Calculated properties

At the DFT-r2SCAN level, B at the coincidence interface of Cu(111) with β-Si3N4(0001) (most stable site, one solute atom per 0.50 nm², matched at 9:1 surface cells, rotated by 0°, Si3N4 strained by -0.3% and -0.3%) (remark: an idealized interface, with no sites tried inside the Si3N4) shows a shortest B-Cu distance from the solute of 1.99 angstrom, a shortest B-Si distance from the solute of 2.09 angstrom, an atoms-in-molecules (AIM) charge of the B solute atom of -0.72 e and a Voronoi volume of the B solute of 9.5 Å^3.